Simulation summary

ordered Mg0.8Zn0.2In (P-1, #2), neutral V_In (next to 4 In, 7 Mg and 1 Zn), 30-atom host supercell / DFT-LDA / density of states within about 0.4 eV of the Fermi level: 0.392 states/eV per atom
ZrIrCu (Cmcm) / HSE06 hybrid DFT (remark: doubtful: it includes the strain energy of another functional's geometry) / formation energy: -0.7 eV/atom
Rb4AuBr2Cl (P2/m, #10) / DFT (PBEsol) (remark: doubtful) / hole mass (harmonic mean over directions): 2.010 m_e
InSb3SeTe5 (R3m, #160) / HSE06+D3(BJ) / density of states within about 0.4 eV of the Fermi level: 0.070 states/eV per atom
Ir2Co, (110) thin film, parent-cubic {100} orientation, with a thickness of about 9 Å / HSE06 hybrid DFT (remark: doubtful) / work function: 5.0 eV
GeS, 2D sheet / DFT (PBEsol) / calculated widest gap near the Fermi level: 2.470 eV / calculated gap between filled and empty levels: 2.470 eV
W4Mo3 (C2/m, #12) / PET-OMAD-S (machine-learned potential) (remark: without LO-TO splitting) / highest zone-center phonon frequency: 238 cm-1
CrMo3Fe16Rh4 (P-43m, #215) / MACE-MPA-0 (machine-learned potential) / volume: 12 Å³/atom